DFT results

Calculations on the Zr vacancy on Si-terminated C49 ZrSi2(021) (unreconstructed surface) with r²SCAN (remark: not checked against measurements; its lowest form is Si vacancy plus Si on Zr's site; a lower path may exist; a lower form of the defect may exist; may not be converged with the cell's size; another, rearranged cut of this plane is lower; this ideal face wouldn't be stable in equilibrium) yield an imaginary frequency of the transition state for diffusion along [100] (absolute value) of 2.7 THz.

Calculations on the Nb vacancy on Al-terminated D022 Al3Nb(110) (bulk-terminated, minimum-surface-energy termination) with r²SCAN (remark: not checked against measurements; a lower path may exist; may include the magnetism of the slab's underside; uses lower magnetic states in which it wasn't relaxed) yield an abs(ν‡), imaginary mode at the transition state, across [-110] of 2.1 THz.

Calculations on a single Si adatom on the Pd-terminated surface of the Fe2P-type Pd2Si(10-11) slab (bulk-terminated, minimum-surface-energy termination) with r²SCAN (remark: not checked against measurements; the crystal distorts easily, so it may depend on the cell; the path runs obliquely to this direction) yield an abs(ν‡), imaginary mode at the transition state, across [010] of 1.3 THz.